According to rev-vdW-DF2, Al(N(CH3)2)(EtCp) adsorbed on Al/Ru-terminated RuAl(110) (remark: an adsorbate's ring lies on the surface, and has nearly left its metal; some starts fell apart, so it may be short-lived) has a d(Al_ads–Ru_surf), shortest of 2.46 Å, a d$_{min}$(Al_ads-Al_surf) of 2.58 Å, a d(C_ads–Ru_surf), shortest of 2.23 Å, a d(N_ads–Ru_surf), shortest of 2.30 Å, a r$_{max}$(C–C), adsorbate-internal bonds of 1.53 Å and an Al–C bond distance in the adsorbate of 2.07 Å.